O interstitial near where HfO2 meets the (0001) face of GaN, 0.5 Å into the GaN from interface 1, the Ga face, (0001), of GaN against HfO2, bonded to 4 Ga at charge +1, bonded to 1 Ga + 1 Hf + 1 N at charge 0 by HSE (remark: one site in one model; includes a wider rearrangement of the stack; the defect moves or rebonds away from this site; its depth differs with its charge; this method missed its lab check) -> E_t − E_v (+1/0), GaN 1.42 eV, E_CBM(GaN) − ε(+1/0) 1.79 eV, E(+1/0) − E_V, with E_V of amorphous HfO2 2.47 eV, (+1/0) charge transition level below the CBM of amorphous HfO2 3.08 eV
bare (010) face of beta-Ga2O3, C atom (bonded to 2 C and N) of intact adsorbed aniline, surface coverage 0.73 nm⁻² by PBEsol ΔSCF on r2SCAN+rVV10 geometries (remark: its lab check passed, but had no case like this; the surface is metastable, as it has a lower form) -> BE(C 1s) relative to E_vac of the surface prior to adsorption (single-line experimental calibration) 292.15 eV